First-principles data

According to LDA (VWN), TiMo6Al in Pm-3 has a density of states within about 0.2 eV of the Fermi level of 0.715 states/eV per atom.

At the DFT-r2SCAN level, Fe2Co in I4/mmm (remark: not the ground state) shows a density of states within about 0.2 eV of the Fermi level of 0.884 states/eV per atom, a mean Fermi velocity of 3.558 10⁵ m/s, a spin polarisation near the Fermi level of -72.18 % and a largest spin moment on one atom of 2.704 μB.

At the DFT-r2SCAN level, tetragonal Ge₂SiC in No. 115 shows a density of states within about 0.2 eV of the Fermi level of 0.042 states/eV per atom.

According to DFT-PBEsol, trigonal LaFe₃O₆ in No. 156 (remark: not the ground state; doubtful) has a density of states within about 0.2 eV of the Fermi level of 0.508 states/eV per atom.

At the DFT-PBEsol level, monoclinic CoPt₂NiSi₄ in No. 6 shows a density of states within about 0.2 eV of the Fermi level of 0.266 states/eV per atom.

At the DFT-PBEsol level, trigonal TiRu₃Al₂ in No. 164 shows a density of states within about 0.2 eV of the Fermi level of 0.618 states/eV per atom.

At the DFT-PBE level, orthorhombic Ba₂FeNbO₆ in No. 38 shows a density of states within about 0.2 eV of the Fermi level of 0.239 states/eV per atom, a spin polarisation near the Fermi level of -53.32 % and a largest spin moment on one atom of 3.552 μB.

At the DFT-PBEsol level, hexagonal ordered Sn₀.₂₅Ge₀.₇₅ in No. 186 (remark: doubtful) shows a density of states within about 0.2 eV of the Fermi level of 0.069 states/eV per atom.

According to PW91, Cs2CuF6 in Fm-3m (-1.5% biaxial strain in the (001) plane) has a density of states within about 0.2 eV of the Fermi level of 0.579 states/eV per atom, a spin polarisation near the Fermi level of 99.85 %, a largest spin moment on one atom of 0.445 μB, an energy relative to the unstrained cell of -0.020 meV/atom and a mean in-plane stress, positive in tension of -0.259 GPa.

At the rSCAN level, orthorhombic HfTa₃NbC₅ in No. 44 (under biaxial strain of +1.5% in the (001) plane) shows a density of states within about 0.2 eV of the Fermi level of 0.278 states/eV per atom.

According to TPSS, cubic NdVO₃ in No. 221 has a density of states within about 0.2 eV of the Fermi level of 1.556 states/eV per atom, a spin polarisation near the Fermi level of 85.64 % and a largest spin moment on one atom of 3.115 μB.

At the DFT-PBE level, NiAs-type MoN in P63/mmc (+0.75% uniaxial strain along [1-100]) shows a density of states within about 0.2 eV of the Fermi level of 0.484 states/eV per atom, a mean Fermi velocity of 6.740 10⁵ m/s, an energy relative to the unstrained cell of 0.822 meV/atom and a uniaxial stress, positive in tension of 3.404 GPa.

At the rev-vdW-DF2 level, NaCl-type YAs (lattice fixed to that of YP) shows a density of states within about 0.2 eV of the Fermi level of 0.114 states/eV per atom, a shear modulus (Hill average) of 62.97 GPa, a Young's modulus (Hill average) of 158.2 GPa, an elastic constant C11 of 267.0 GPa, an elastic constant C12 of 28.48 GPa and an elastic constant C44 of 39.86 GPa.

At the LAK level, tetragonal Cu₂Cd₂N in No. 123 (pressure: 6 GPa) shows a density of states within about 0.2 eV of the Fermi level of 0.356 states/eV per atom.

At the DFT-PBE level, hexagonal ordered CuTe₀.₅Se₀.₅ in No. 187 shows a density of states within about 0.2 eV of the Fermi level of 0.571 states/eV per atom.

At the DFT (LDA) level, orthorhombic La₂ScCr in No. 25 shows a density of states within about 0.2 eV of the Fermi level of 1.330 states/eV per atom, a spin polarisation near the Fermi level of -16.46 % and a largest spin moment on one atom of 2.866 μB.

At the DFT-PBE level, trigonal ZrWMo₂N₄ in No. 164 (under biaxial strain of -1.5% in the (112̄0) plane) (remark: doubtful: the k-mesh, or the interpolation on it, may be too coarse) shows a density of states within about 0.2 eV of the Fermi level of 0.394 states/eV per atom.

At the DFT-PBEsol level, cubic K₂AgMnF₆ in No. 225 shows a density of states within about 0.2 eV of the Fermi level of 0.197 states/eV per atom, a spin polarisation near the Fermi level of 100 % and a largest spin moment on one atom of 3.753 μB.

At the DFT-PBE level, cubic La₂RuAlO₆ in No. 225 shows a density of states within about 0.2 eV of the Fermi level of 0.364 states/eV per atom, a spin polarisation near the Fermi level of -50.82 % and a largest spin moment on one atom of 0.604 μB.

At the optB88-vdW level, trigonal Ir₂ZnSi₂ in No. 164 shows a density of states within about 0.2 eV of the Fermi level of 0.314 states/eV per atom.

At the LAK level, tetragonal NaLaRu₂O₆ in No. 121 shows a density of states within about 0.2 eV of the Fermi level of 0.271 states/eV per atom, a spin polarisation near the Fermi level of -97.51 % and a largest spin moment on one atom of 1.405 μB.

At the AM05 level, orthorhombic TiMo in No. 65 (shear strain of +3.6% between the [100] and [010] directions) shows a density of states within about 0.2 eV of the Fermi level of 1.163 states/eV per atom, a mean Fermi velocity of 4.526 10⁵ m/s, an energy relative to the unstrained cell of 3.201 meV/atom and a shear stress of 1.946 GPa.

At the DFT-PBEsol level, trigonal TaNbMoP₃ in No. 156 (biaxially strained by +2% in the (0001) plane, cell otherwise fixed) shows a density of states within about 0.2 eV of the Fermi level of 0.385 states/eV per atom, an energy relative to the unstrained cell of 14.96 meV/atom and a mean in-plane stress, positive in tension of 7.905 GPa.

According to rSCAN, cubic Ta in No. 229 has a density of states within about 0.2 eV of the Fermi level of 1.265 states/eV per atom and a mean Fermi velocity of 6.157 10⁵ m/s.

According to DFT-PBEsol, tetragonal Ti₂CS₂ in No. 139 (lattice fixed to that of Hf₂CS₂) (remark: doubtful) has a density of states within about 0.2 eV of the Fermi level of 0.360 states/eV per atom.

At the DFT-r2SCAN level, AgIn in C2/m (-3.6% biaxial strain in the (001) plane) shows a density of states within about 0.2 eV of the Fermi level of 0.284 states/eV per atom, a mean Fermi velocity of 12.84 10⁵ m/s, an energy relative to the unstrained cell of 21.25 meV/atom and a mean in-plane stress, positive in tension of -4.749 GPa.

At the DFT-r2SCAN level, rhombohedral PdGeO₂ in No. 166 shows a density of states within about 0.2 eV of the Fermi level of 0.591 states/eV per atom and a mean Fermi velocity of 2.513 10⁵ m/s.

According to DFT (LDA), rhombohedral SrHfP₂ in No. 166 (pressure: 1.5 GPa) has a density of states within about 0.2 eV of the Fermi level of 0.161 states/eV per atom and a mean Fermi velocity of 6.407 10⁵ m/s.

At the DFT-PBE level, tetragonal AlAg in No. 123 shows a density of states within about 0.2 eV of the Fermi level of 0.390 states/eV per atom.

At the PW91 level, cubic ZnAg₂Ge in No. 225 (lattice fixed to that of LiAg₂Ge) shows a density of states within about 0.2 eV of the Fermi level of 0.313 states/eV per atom and a mean Fermi velocity of 9.759 10⁵ m/s.

According to DFT-PBE, orthorhombic PtAgPb in No. 74 (shear strain of +2.25% between the [010] and [100] directions) has a density of states within about 0.2 eV of the Fermi level of 0.656 states/eV per atom, an energy relative to the unstrained cell of 0.457 meV/atom and a shear stress of 0.313 GPa.

According to DFT-PBE, TaZr2N3 in I4/mmm has a density of states within about 0.2 eV of the Fermi level of 0.361 states/eV per atom.